[hybrid DFT (HSE06)] 4H-SiC, point defect S_Si, at the k site of Si, total magnetic moment 1 μ_B for q = -1 and 0 μ_B for q = -2 (remark: such values missed their lab check): emission width at 0 K (hole capture at charge -2) = 0.39 eV
[hybrid DFT (HSE06)] monoclinic HfO2, nearest-neighbor V_O–Zr_Hf pair, O site, CN = 3 (Hf), d_avg = 2.08 Å, M = 1 μB (q = +1), 0 μB (q = 0), metastable at q = 0 (remark: the host also self-traps holes; such values missed their lab check): emission width at 0 K (hole capture at charge 0) = 0.49 eV